Simulation summary

Calculations on tetragonal Be$_5$Se$_4$S in No. 82 with r2SCAN+rVV10 yield a modulus of rigidity (G) of 60 GPa and a Young's modulus of 145 GPa.
Calculations on tetragonal LiTiO$_2$ in No. 115 with r2SCAN meta-GGA yield a modulus of rigidity (G) of 94 GPa and a Young's modulus of 231 GPa.
With r2SCAN meta-GGA, we obtain for cubic Laves phase UMn$_2$ a modulus of rigidity (G) of 66 GPa and a Young's modulus of 150 GPa.
With r2SCAN meta-GGA, we obtain for tetragonal TaGeAs in No. 129 a modulus of rigidity (G) of 106 GPa and a Young's modulus of 261 GPa.
With r2SCAN meta-GGA, we obtain for monoclinic LiPrO$_2$ in No. 14 a modulus of rigidity (G) of 61 GPa and a Young's modulus of 155 GPa.
Calculations on monoclinic AlS in No. 10 with r2SCAN meta-GGA yield a modulus of rigidity (G) of 13 GPa and a Young's modulus of 35 GPa.
Calculations on CuNi6O8 in Fm-3m with r2SCAN meta-GGA yield a modulus of rigidity (G) of 90 GPa and a Young's modulus of 234 GPa.
Calculations on rhombohedral B$_8$AsP in No. 160 with r2SCAN+rVV10 yield a modulus of rigidity (G) of 168 GPa and a Young's modulus of 387 GPa.
With r2SCAN+rVV10, we obtain for hexagonal MoN$_2$H$_2$ in No. 194 a modulus of rigidity (G) of 72 GPa and a Young's modulus of 172 GPa.
With r2SCAN+rVV10, we obtain for CsHfO2F in P4/mmm, tetragonal a modulus of rigidity (G) of 90 GPa and a Young's modulus of 222 GPa.
With r2SCAN meta-GGA, we obtain for FeAl4N5 in I-4 a modulus of rigidity (G) of 113 GPa and a Young's modulus of 285 GPa.
With r2SCAN+U, we obtain for VO2F in Cmc21 a modulus of rigidity (G) of 22 GPa and a Young's modulus of 48 GPa.
With r2SCAN meta-GGA, we obtain for rhombohedral Sc$_2$N in No. 166 a modulus of rigidity (G) of 56 GPa and a Young's modulus of 143 GPa.
With r2SCAN meta-GGA, we obtain for tetragonal ZnSc$_8$Ti$_9$N$_{18}$ in No. 123 a modulus of rigidity (G) of 186 GPa and a Young's modulus of 447 GPa.
Calculations on hexagonal InNb$_3$S$_6$ in No. 189 with r2SCAN meta-GGA yield a modulus of rigidity (G) of 32 GPa and a Young's modulus of 81 GPa.
Calculations on MgS in P63/mmc with r2SCAN meta-GGA yield a modulus of rigidity (G) of 24 GPa and a Young's modulus of 63 GPa.
Calculations on orthorhombic Al$_9$Sb$_7$Te$_3$ in No. 44 with r2SCAN+rVV10 yield a modulus of rigidity (G) of 23 GPa and a Young's modulus of 58 GPa.
Calculations on monoclinic YOF in No. 15 with r2SCAN meta-GGA yield a modulus of rigidity (G) of 63 GPa and a Young's modulus of 161 GPa.
Calculations on orthorhombic Sc$_2$Ir$_2$GeSi in No. 26 with r2SCAN meta-GGA yield a modulus of rigidity (G) of 87 GPa and a Young's modulus of 224 GPa.
With r2SCAN meta-GGA, we obtain for cubic MgZn$_3$O$_4$ in No. 215 a modulus of rigidity (G) of 43 GPa and a Young's modulus of 118 GPa.
With r2SCAN meta-GGA, we obtain for triclinic Cu$_2$SnO$_3$ in No. 2 a modulus of rigidity (G) of 25 GPa and a Young's modulus of 68 GPa.
Calculations on trigonal Ta$_3$B$_2$S$_3$ in No. 156 with r2SCAN meta-GGA yield a modulus of rigidity (G) of 37 GPa and a Young's modulus of 93 GPa.
Calculations on cubic Ca$_6$Sn$_2$NCl in No. 225 with r2SCAN meta-GGA yield a modulus of rigidity (G) of 37 GPa and a Young's modulus of 87 GPa.
With r2SCAN meta-GGA, we obtain for monoclinic V$_5$P$_9$ in No. 8 a modulus of rigidity (G) of 131 GPa and a Young's modulus of 309 GPa.
With r2SCAN meta-GGA, we obtain for rhombohedral Ca$_2$Sc$_2$N$_3$ in No. 166 a modulus of rigidity (G) of 31 GPa and a Young's modulus of 82 GPa.
With r2SCAN meta-GGA, we obtain for rhombohedral Sr$_4$HgCdSn$_2$ in No. 166 a modulus of rigidity (G) of 25 GPa and a Young's modulus of 60 GPa.
Calculations on monoclinic Hf(CN$_2$)$_2$ in No. 14 with r2SCAN+rVV10 yield a modulus of rigidity (G) of 48 GPa and a Young's modulus of 127 GPa.
Calculations on tetragonal Cu$_3$In in No. 139 with r2SCAN+rVV10 yield a modulus of rigidity (G) of 35 GPa and a Young's modulus of 96 GPa.
Calculations on orthorhombic Mg$_2$Sc$_4$Zr$_3$N$_9$ in No. 71 with r2SCAN meta-GGA yield a modulus of rigidity (G) of 162 GPa and a Young's modulus of 389 GPa.
Calculations on monoclinic Ca$_2$Zr$_3$O$_8$ in No. 12 with r2SCAN meta-GGA yield a modulus of rigidity (G) of 52 GPa and a Young's modulus of 136 GPa.
With r2SCAN meta-GGA, we obtain for monoclinic CuP$_2$ in No. 14 a modulus of rigidity (G) of 58.9 GPa and a Young's modulus of 147 GPa.
Calculations on hexagonal SbAs in No. 186 with r2SCAN meta-GGA yield a modulus of rigidity (G) of 14 GPa and a Young's modulus of 35 GPa.